Simulation summary

Q: What does SCAN+rVV10 give for boron replacing carbon (B_C) (next to 1 Si, 2 Ti and 1 W) in monoclinic WTi2SiC4 [Pm, monoclinic] (1 of 16 replaced) (remark: doubtful: it includes the strain energy of another functional's geometry)?
A: The energy of substitution is 1.24 eV.

Q: What does GGA-PBEsol give for monoclinic Ga8Al4AsPSb10 [Cm, monoclinic]?
A: The average volume per atom is 27.6 Å^3/atom.

Task: estimate the MS-PBEl result for orthorhombic Rb2AgBr3Cl [Amm2, orthorhombic].
Answer: D(E) averaged from about 0.4 eV below to about 0.4 eV above EF 0.347 states/eV per atom

Task: estimate the HSE06 hybrid DFT result for a neutral Al-on-Ag antisite (14-fold site) in Ag3Zn3Al2 [C2/m] (32-atom cell, from the pure elements) (remark: doubtful: it includes the strain energy of another functional's geometry).
Answer: defect formation energy 0.42 eV

Q: What does HSE06 hybrid DFT give for a (100)-oriented tetragonal CaHfIr surface [P4/nmm, tetragonal] (d_slab = 6.7 Å) (remark: doubtful: it includes the strain energy of another functional's geometry)?
A: The E_surf is 1.33 J m⁻².

Task: estimate the SevenNet-l3i5 (machine-learned potential) result for a neutral vacant fluorine site (Va_F) (10-fold site) in hexagonal K2ThF6 [P-62m, hexagonal] (pure-element reservoirs, 27-atom supercell).
Answer: defect formation energy 4.90 eV

Task: estimate the HSE06 hybrid DFT result for the (100) surface of Ag2SiS3 [Cmc21] (11.4 Å film).
Answer: calculated electronic band gap 2.87 eV

Q: What does PET-OMAD-S (machine-learned potential) give for monoclinic Zr4PtZn [C2/m, monoclinic]?
A: The average volume per atom is 19.5 Å^3/atom.

Task: estimate the r2SCAN+D3(BJ)-ATM result for a (001)-oriented orthorhombic NbRuP surface [Pnma, orthorhombic] (d_slab = 10.7 Å).
Answer: calculated electronic band gap 0.00 eV

Q: What does DFT-LDA give for a (110)-oriented monoclinic AuAlS2 surface [P2/c, monoclinic] (d_slab = 9.4 Å) (remark: doubtful: it includes the strain energy of another functional's geometry)?
A: The E_surf is 1.01 J m⁻².

Q: What does HSE06 hybrid DFT give for CaPdSi [P21/c]?
A: The D(E) averaged from about 0.4 eV below to about 0.4 eV above EF is 0.296 states/eV per atom.

Q: What does r2SCANh give for a neutral As vacancy (next to 2 Cd and 2 Zn) in CsCdZn3As3 [Pmm2] (32-atom cell) (remark: doubtful)?
A: The net μ_spin per cell is 0.500 μB and the largest local spin magnetic moment μ_spin is 0.086 μB.